{"compound": "H-occupied O vacancy in amorphous Sn-Zn oxide with Sn:Zn = 2:1", "system": "site-averaged", "method": "DD-PBE0", "remark": "a learned potential made the glass; not checked against measurements; some of its traps are shallow in r2SCAN, and may ionise in a larger cell; at some sites another trap is over 1 eV lower", "transition level below conduction band (+1/-1) [eV]": -0.45, "transition level below conduction band (+1/-1, after any downhill hop at each charge) [eV]": -0.66}
{"compound": "loss of one H from SiH2OC(CH3)(CHC(CH3)(O))* to form SiHOC(CH3)(CHC(CH3)(O))* and H* on rhodium (100)", "method": "harmonic transition-state theory on r2SCAN+rVV10//rev-vdW-DF2", "remark": "the same calculation in rev-vdW-DF2 missed its lab check on barriers", "log10 of the forward rate constant in s⁻¹ (200 °C)": 11.2, "log10 of the forward rate constant in s⁻¹ (300 °C)": 11.6, "log10 of the forward rate constant in s⁻¹ (400 °C)": 11.8, "log10 of the backward rate constant in s⁻¹ (300 °C, per site at unit coverages)": 0.7}
{"compound": "Si(100)-(2×1) with one OH and one H coadsorbed on each dimer in a non-alternating arrangement along the row", "system": "C atom (in C12H31MoN4; bonded to 3 H and C; one of 6 alike) of reacted Mo(NtBu)2(NMe2)2 (turned into C12H31MoN4 (with H from the slab, on O)), 0.42 nm⁻² coverage", "method": "r2SCAN ΔSCF on r2SCAN+rVV10 geometries", "remark": "its lab check passed, but had no case like this; the surface is metastable, as it has a lower form; other products may be lower", "core-level C 1s binding energy (from the vacuum level of the adsorbate-free surface, calibrated to one measured line) [eV]": 289.64}
{"compound": "a bilayer of WSiGeN4 (N-Si-N-W-N-Ge-N from the bottom) on WSiGeN4 (N-Ge-N-W-N-Si-N from the bottom) in AbBcBbA CbBaBbC stacking", "system": "sites lettered from the bottom, anions in capitals", "method": "rev-vdW-DF2 with spin-orbit coupling", "remark": "not checked against measurements", "valence band maximum relative to the vacuum above (at Γ) [eV]": -5.705, "share of the valence band maximum on layer 1 from the bottom [%]": 50, "share of the valence band maximum on layer 2 from the bottom [%]": 50, "conduction band minimum relative to the vacuum above (at K) [eV]": -4.087, "share of the conduction band minimum on layer 1 from the bottom [%]": 50, "share of the conduction band minimum on layer 2 from the bottom [%]": 50}
{"compound": "N2O* dissociation to N2* and O* on the Mo(110) surface at a Cp precoverage of 2.3 nm⁻²", "system": "surface cell area 1.75 nm²", "method": "rev-vdW-DF2", "remark": "this method missed its lab check on clean surfaces' barriers; an adsorbed state may be short-lived; it may split as it lands", "activation barrier from the adsorbed reactant [eV]": 0.03}
{"compound": "amorphous Ga-Zn oxide (Ga:Zn = 1:5)", "system": "Zn atom (bonded to 4 O; 2.53 Å from the defect) at an O vacancy (charge +2; the missing O was bonded to 4 Zn; nearest metals Zn at 1.6 Å, Zn at 1.9 Å, Zn at 2.2 Å, Zn at 2.5 Å and Zn at 3.1 Å)", "method": "r2SCAN", "remark": "such values missed their lab check; a learned potential made the glass; includes a lasting rearrangement of the glass", "quadrupole coupling C_Q of ⁶⁷Zn [MHz]": 21.8, "field-gradient asymmetry η": 0.35}
{"compound": "one Cl atom on free-standing monolayer 1H-WSe2 with one Se vacancy in the upper face", "system": "where it lands from below", "method": "RPBE-D3(0) on r2SCAN+rVV10 geometries", "net spin moment [μB]": 1}
{"compound": "pristine monoclinic HfO2(-111)", "system": "C atom (bonded to 3 H and C; one of 2 alike) of intact adsorbed iPrOH, 0.76 nm⁻² coverage", "method": "r2SCAN ΔSCF on r2SCAN+rVV10 geometries", "remark": "not checked against measurements", "core-level C 1s binding-energy shift (relative to C bonded to 3 H and C in gaseous iPrOH, a mean over 2 such atoms) [eV]": -0.29, "initial-state part of the C 1s shift (relative to C bonded to 3 H and C in gaseous iPrOH, a mean over 2 such atoms) [eV]": 0.75, "final-state (screening) part of the C 1s shift (relative to C bonded to 3 H and C in gaseous iPrOH, a mean over 2 such atoms) [eV]": -1.04}
{"compound": "Al(CH3CH(CH2)CH3)2(Cp)* → Al(CH3CH(CH2)CH3)(Cp)* + CH3CH(CH2)CH3* on the Al/Co-terminated CoAl(110) surface", "method": "optB88-vdW//rev-vdW-DF2", "remark": "the same calculation in rev-vdW-DF2 missed its lab check; an adsorbate's ring lies on the surface, and has nearly left its metal", "activation barrier from the adsorbed reactant [eV]": 0.41}
{"compound": "Al(NH2)2(NH3)-NHAl(NH2)2(NH3) cluster model of AlN at the first transition state of aluminum–nitrogen bond scission by HF2⁻ in water", "system": "3 further explicit waters, etchant at 1 mol/L, a path on which the metal first binds the new group; at this point: Al-F forms", "method": "ωB97M-V/SMD//B3LYP-D4", "Al-N Wiberg bond order (bond to the leaving group)": 0.45, "intrinsic atomic orbital charge on the central Al [e]": 1.36, "intrinsic atomic orbital charge on the leaving N [e]": -1.00, "Al-F Wiberg bond order (forming bond)": 0.13}
{"compound": "hafnon (HfO4Si)", "system": "silicon-site platinum, chemical potentials referenced to the elemental phases", "method": "HSE06", "remark": "a hybrid suits this metal reservoir poorly; not checked against measurements", "formation energy with Fermi level in mid gap [eV]": 10.74, "most stable charge with Fermi level in mid gap [e]": -1, "formation energy with Fermi level at valence band top (charge +2) [eV]": 9.01, "formation energy with Fermi level at valence band top (charge +1) [eV]": 9.60, "formation energy with Fermi level at valence band top (charge 0) [eV]": 11.14, "formation energy with Fermi level at valence band top (charge -1) [eV]": 14.37}
{"compound": "a CuInP2S6-type monolayer of CuBiP2S6 in its polar form", "system": "the polar form is taken with its dipole pointing up, doped by two symmetric gates, carriers at 300 K, atoms held fixed, steps are vacuum above minus below, each extrapolated to the plane midway between the outermost atoms", "method": "PBEsol", "remark": "not checked against measurements", "electrostatic potential step with 10×10¹³ holes per cm² [mV]": 305.9, "electrostatic potential step with 3×10¹³ holes per cm² [mV]": 289.1, "electrostatic potential step with 1×10¹³ holes per cm² [mV]": 278.2, "electrostatic potential step with no carriers [mV]": 273.2, "electrostatic potential step with 1×10¹³ electrons per cm² [mV]": 276.7, "electrostatic potential step with 3×10¹³ electrons per cm² [mV]": 282.6}
{"compound": "reaction Cu(hfac)2* + H* → Cu(hfac)* + Hhfac* on Cu(111)", "system": "Hhfac: hexafluoroacetylacetone (enol), hfac: hexafluoroacetylacetonate", "method": "optB88-vdW//rev-vdW-DF2", "remark": "this method puts whole depositions too far uphill", "reaction energy (each species adsorbed separately) [eV]": 0.25}
{"compound": "initially bare GaN(10-10) after substitution of 3.0 N per nm², each by 3 Br", "system": "0.99 nm² surface cell", "method": "r2SCAN+rVV10", "remark": "a rebuilt layer, which a real surface needn't reach", "highest occupied level of the slab's upper half (relative to vacuum) [eV]": -6.29, "lowest unoccupied level of the slab's upper half (relative to vacuum) [eV]": -3.87}
{"compound": "bare NiAl(110)", "system": "ordered monolayer of the carboxylic acid C13H10O2 (R-COOH → RCOO* + ½ H2, R = biphenyl-4-yl), 3.46 molecules per nm², 2 per cell", "method": "rev-vdW-DF2", "remark": "not checked against measurements", "reaction energy per molecule (from the uncoated surface and the gas, negative if favourable) [eV]": -2.09, "reaction energy per area (from the uncoated surface and the gas, negative if favourable) [eV/nm²]": -7.2, "work function of the uncoated surface [eV]": 4.89}
{"compound": "Ga-Zn-O in the amorphous phase (Ga:Zn at. ratio 5:1)", "system": "O atom (bonded to 2 Ga and 2 Zn; 3.90 Å from the defect) at an O vacancy (charge 0; the missing O was bonded to 3 Ga; nearest metals Ga at 1.3 Å, Ga at 1.4 Å, Ga at 3.0 Å, Ga at 3.2 Å and Ga at 3.5 Å)", "method": "HSE06 on r2SCAN geometries", "remark": "such values missed their lab check; a learned potential made the glass; includes a lasting rearrangement of the glass", "quadrupole coupling C_Q of ¹⁷O [MHz]": 4.57}
{"compound": "amorphous In-Ga-Zn oxide (In:Ga:Zn = 4:1:1)", "system": "O atom (bonded to 1 In, 1 Ga and 1 Zn; 3.40 Å from the defect) at an O vacancy (charge 0; the missing O was bonded to 4 In; nearest metals In at 2.0 Å, In at 2.1 Å, In at 2.5 Å, In at 2.7 Å and Ga at 3.4 Å)", "method": "HSE06 on r2SCAN geometries", "remark": "such values missed their lab check; a learned potential made the glass", "quadrupole coupling C_Q of ¹⁷O [MHz]": 5.44}
{"compound": "zircon-type O4SiZr", "system": "zirconium-site lanthanum, M_tot = 2 μ_B at q = +1, M_tot = 1 μ_B at q = 0", "method": "HISS", "remark": "such values missed their lab check", "vertical emission energy if radiative (electron capture at charge +1) [eV]": 5.32, "vertical photoionization energy (hole release from charge +1) [eV]": 2.09}
{"compound": "β-Si3N4(0001) with NH2 and NH coverages of 6.0 and 6.0 nm⁻²", "system": "etch step (*N)2(*NH)TiF + HF(g) → (*N)2TiF2···*NH2 (HF adding across the Ti-N back bond (to *NH); Ti in place of the reacting Si atom), 1.50 nm² surface cell", "method": "transition-state theory on HSE06-D3(BJ)//r2SCAN+rVV10 with a ωB97M-V cluster correction", "remark": "r2SCAN+rVV10 missed its lab check on barriers", "log10 of the rate of crossing the barrier in s⁻¹ (from the gas at 1 Torr, per free site, 250 °C)": 1.8, "log10 of the rate of crossing the barrier in s⁻¹ (from the gas at 1 Torr, per free site, 600 °C)": 2.2, "log10 of the rate constant of crossing the barrier in s⁻¹ (from the adsorbed state, 25 °C)": -0.3, "log10 of the rate constant of crossing the barrier in s⁻¹ (from the adsorbed state, 250 °C)": 5.3, "log10 of the rate constant of crossing the barrier in s⁻¹ (from the adsorbed state, 600 °C)": 8.3}
{"compound": "CoSi2", "space_group": "Fm-3m, cubic", "system": "disorder due to antisite defects, S = 0.74 on a scale from 0 (random) to 1 (ordered), ferromagnetic start, static atoms, directional average, majority and minority spin currents in parallel", "method": "LDA + Kubo-Greenwood on PBEsol geometries", "remark": "not checked against measurements; spin mixing could raise it; not fully relaxed", "residual resistivity [μΩ cm]": 156}
{"compound": "Ru(acac)3(ads) → Ru(CH3C(O)CHC(CH2)O)(acac)2(ads) + H(ads) on CH3-precovered Ru(0001) (5.0 CH3/nm²)", "system": "1.59 nm² cell, acac: acetylacetonate", "method": "RPBE//rev-vdW-DF2", "remark": "any barrier to entering the layer is left out", "energy of the transition state relative to the gas-phase reactant [eV]": 3.48}
{"compound": "gas-phase dissociative ionization e⁻ + SeMe(NEt2) → Se(NEt2)⁺ + CH3 + 2 e⁻", "method": "CCSD(T)//ωB97X-D3(BJ)", "remark": "not checked against measurements", "thermochemical threshold energy at 0 K [eV]": 9.60}
{"compound": "corundum (Al2O3)", "system": "oxygen-site fluorine, M_tot = 0 μ_B at q = +1, M_tot = 1 μ_B at q = 0", "method": "HISS", "remark": "one charge is never the lowest (negative U); this method missed its lab check", "transition level above valence band (+1/0) [eV]": 8.90, "transition level below conduction band (+1/0) [eV]": 0.54}
{"compound": "reaction Al(N(CH3)2)3* → Al(N(CH3)2)2* + N(CH3)2* on Al-terminated θ-CuAl2(001) precovered with 21.9 Cu per nm²", "system": "surface cell area 1.83 nm²", "method": "RPBE//rev-vdW-DF2", "remark": "the layer has a lower arrangement that the search missed; the surface itself rearranges; the layer rearranges into a lower form than its reference; the layer is metastable", "energy of the transition state relative to the gas-phase reactant [eV]": -0.20, "energy of the transition state less that on the clean surface, both relative to the gas [eV]": 0.28}
{"compound": "Ta3N5", "space_group": "Cmcm", "system": "Pd on Ta's site, on the 4c site with 6 N neighbours at a mean 2.08 Å", "method": "r2SCAN with HSE06 band edges", "remark": "less sure for a partly filled d or f shell", "transition level above valence band (+3/-1) [eV]": 1.19, "transition level below conduction band (+3/-1) [eV]": 1.08}
{"compound": "product complex of the gas-phase reaction Ti(N(CH3)2)4 + Si(NH2)4 → Ti(N(CH3)2)3(NH2) + Si(NH2)3(N(CH3)2)", "system": "singlet; second reactant: a molecular model of an amino group; surface modeled: silicon nitride", "method": "r2SCAN-D4//ωB97X-D3(BJ)", "remark": "not checked against measurements", "enthalpy at 298 K relative to the separated reactants [kJ/mol]": -15.9}
{"compound": "Al3Sc", "space_group": "Pm-3m", "system": "randomly placed Pd atoms on Al sites, 12.0 per 100 lattice sites, or 16% of the Al sites, atoms at rest, averaged over directions", "method": "LDA + Kubo-Greenwood on PBEsol geometries", "residual resistivity [μΩ cm]": 93.9, "residual resistivity per defect concentration [μΩ cm per % of sites]": 7.8}
{"compound": "4H-CSi", "system": "silicon-site vanadium neighboring a silicon-on-carbon antisite defect, 4H polytype, charge -1, spin 1, on the quasi-cubic site of C and the quasi-cubic site of Si, about C3v symmetry, nucleus: Si with 3 Si at 2.17 to 2.18 Å and 1 V at 2.28 Å, part of the defect, 2.28 Å from the atom with the most spin", "method": "PBEsol on HSE06 geometries", "net spin on the atom (in its Voronoi cell) [electrons]": 0.021}
{"compound": "P21/c-phase HfO2 doped with strontium (3.12% of cations), with oxygen vacancies on 1.56% of oxygen sites for charge compensation and on another 1.56% without compensation", "system": "zero external stress, random alloy modelled by one Hf31SrO62 SQS", "method": "HSE06 on r2SCAN+rVV10 geometries", "remark": "not checked against measurements", "energy relative to the polar Pca21 phase [meV per formula unit]": -51.5}
{"compound": "amorphous InGaZnO_x (In/Ga/Zn molar ratio 4/2/3)", "system": "In atom (neighbours O at 2.06, 2.11, 2.16, 2.18 and 2.26 Å; nearest metal In at 3.15 Å; 5.34 Å from the defect) at an O vacancy holding one H (charge 0; as H on metal; the missing O was bonded to 2 In and 1 Zn; nearest metals Zn at 1.8 Å, In at 1.8 Å, In at 3.3 Å, Ga at 3.5 Å and In at 3.5 Å)", "method": "LAK on r2SCAN geometries", "remark": "not checked against measurements; a learned potential made the glass; it may ionize in a larger cell; the isotropic part lacks core polarization; this form is never the stable one in HSE06", "isotropic ¹¹⁵In hyperfine coupling [MHz]": 62.8, "principal ¹¹⁵In hyperfine value (smallest in size) [MHz]": 61.2, "principal ¹¹⁵In hyperfine value (middle in size) [MHz]": 61.4, "principal ¹¹⁵In hyperfine value (largest in size) [MHz]": 65.9}
{"compound": "amorphous In-Ga-Zn oxide (In:Ga:Zn = 2:1:3)", "system": "Zn atom (bonded to 4 O; 2.40 Å from the defect) at interstitial H (charge -1; as a hydroxyl; nearest metals Zn at 2.4 Å, Ga at 2.5 Å, Ga at 2.5 Å, Ga at 2.6 Å and Zn at 3.3 Å)", "method": "r2SCAN", "remark": "such values missed their lab check; a learned potential made the glass; metals trap two of the electrons, and in HSE06 such forms are almost never as stable as charge +1; includes a lasting rearrangement of the glass", "quadrupole coupling C_Q of ⁶⁷Zn [MHz]": 38.9, "field-gradient asymmetry η": 0.62}
{"compound": "P substituting for W at the coincidence interface of tetragonal WSi2(110) with Ta-terminated WC-type TaN(0001)", "system": "A = 0.71 nm² per solute, coincidence lattice of 4:9 surface meshes, azimuthal rotation 0.2°, TaN strained by 3.1% and 2.3%", "method": "RPBE", "remark": "the same calculation in r2SCAN missed its lab check; an idealized interface, with no sites tried inside the TaN; the conductor would break within itself first", "Rice-Wang change in the work of separation per solute atom (negative if embrittling) (solute on the WSi2 fracture surface) [eV]": -0.96}